Simulation summary

## reaction of HF with GeH2(SiH3)–SiH3 (model compound for SiGe) that cleaves the Ge–Si linkage in aqueous solution, 1 M etchant, +4 explicit H2O, direct reaction, no adduct formed
r2SCAN-D4/SMD//B3LYP-D4 results
remark: this method missed its lab check
Gibbs energy of the reactant complex relative to the separated reactants (25 °C): 29.2 kJ/mol
Gibbs energy of the transition state relative to the separated reactants (Ge-F forms, Ge-Si breaks and 4 H transfers, 25 °C): 164.9 kJ/mol
Gibbs energy of the product complex relative to the separated reactants (25 °C): 31.9 kJ/mol

## pristine Mo(110), band of the umbrella of CH3 bonded to Mo and Si (mixed with the antisymmetric deformation of CH3 bonded to Mo and Si; 3 modes per cell) at the reacting site after the step SiMe3(NMe2) → SiMe3* + NMe2*, in-plane cell area of 1.1 nm²
r2SCAN+rVV10 results
remark: not checked against measurements; the product may have lower forms
infrared intensity (per cell, field normal to the surface): 1.9 km/mol

## monoclinic HfO2 (P21/c), Ta–Sn complex (Ta(Hf)–Sn(Hf)), total magnetic moment 0 μB for q = -1 and 1 μB for q = -2, metastable configuration at q = -1
DD-r2SCAN results
transition level above valence band (-1/-2): 5.34 eV
transition level below conduction band (-1/-2): 1.24 eV

## cubic BN, Si–O complex (Si(B)–O(N)), charge 0, atom: B with 3 N at 1.53 to 1.75 Å and 1 Si at 2.05 Å, 2.1 Å from the defect
DFT (r2SCAN) results
Bader charge of B (ground state): 1.05 e
change in the Bader charge of B (from the perfect crystal): -1.14 e

## wurtzite GaN (P63mc), Ca on Ga's site next to a vacancy of Ga, net spin 2 μB at charge +2 and 1 μB at charge +1
hybrid DFT (HSE06) results
remark: the same atoms are lower as another defect
mass-weighted displacement ΔQ between the charge states (+2/+1): 2.21 amu^½ Å
largest displacement of an atom between the charge states (+2/+1): 0.22 Å

## amorphous InGaO_x (In/Ga = 1/1), Ga atom (neighbours O at 1.81, 1.88 and 1.97 Å; H at 1.56 Å; nearest metal Ga at 2.77 Å; 1.56 Å from the defect) at an O vacancy holding one H (charge -1; as H on metal; the missing O was bonded to 1 In and 2 Ga; nearest metals Ga at 2.0 Å, Ga at 2.2 Å, In at 2.3 Å, In at 2.8 Å and In at 3.5 Å)
LAK ΔSCF on r2SCAN geometries results
remark: not checked against measurements; a learned potential made the glass; metals trap two of the electrons, and in HSE06 such forms are almost never as stable as charge +1; includes a lasting rearrangement of the glass; without the cell's charged background, about 0.2 eV higher per unit of positive charge
core-level Ga 2p binding-energy shift (relative to its element's mean in the defect-free film): 0.36 eV

## amorphous InGaO_x (In/Ga = 1/2), H atom (neighbours Ga at 1.57 Å (which has 3 O), In at 2.18 Å (3 O); nearest O at 2.73 and 2.74 Å) at an O vacancy holding one H (charge -1; as H on metal; the missing O was bonded to 1 In and 2 Ga; nearest metals Ga at 1.8 Å, In at 2.1 Å, Ga at 2.4 Å, In at 3.0 Å and Ga at 3.6 Å)
LAK on r2SCAN geometries results
remark: such values missed their lab check, which had only other elements; a learned potential made the glass; it may ionize in a larger cell; metals trap two of the electrons, and in HSE06 such forms are almost never as stable as charge +1
quadrupole coupling C_Q of ²H: 0.078 MHz
field-gradient asymmetry η: 0.17

## zinc-blende BP (F-43m), interstitial Au
hybrid DFT (HSE06) results
remark: a lower state may be missing; this method missed its lab check
highest stable charge: 1 e
lowest stable charge: -1 e

## reconstructed clean C54-TiSi2(001) after adsorption of 11.5 Br per nm², removal of one surface atom as TiBr3(g), surface area of 1.57 nm² per cell
RPBE//r2SCAN+rVV10 results
remark: not checked against measurements; a rebuilt layer, which a real surface needn't reach; an upper bound
removal energy (at the easiest site found, with any ligands taken from the surface): 0.56 eV

## amorphous In-Ga oxide (In:Ga = 3:1), O atom (bonded to 1 In and 2 Ga; 3.18 Å from the defect) at an O vacancy (charge +2; the missing O was bonded to 2 In and 1 Ga; nearest metals Ga at 2.1 Å, In at 2.5 Å, In at 2.7 Å, In at 3.1 Å and In at 3.2 Å)
DFT (r2SCAN) results
remark: not checked against measurements; a learned potential made the glass; without the cell's charged background, about 0.2 eV higher per unit of positive charge; with the core hole its sign may differ
initial-state O 1s binding-energy shift (relative to its element's mean in the defect-free film): -0.03 eV
initial-state O 1s binding-energy shift (relative to the same atom without the defect): 0.12 eV

## cyclo[CCCH2CH2CH(O)CCHCH]* on Ir(100)
RPBE//rev-vdW-DF2 results
remark: the same calculation in rev-vdW-DF2 missed its lab check
formation energy (against H2O(g), CH4(g) and H2(g)): 10.35 eV

## gaseous AlMe2(iPr-amd), name: (N,N'-diisopropylacetamidinato)dimethylaluminium
ωB97X-D3(BJ) results
zero-point energy: 8.654 eV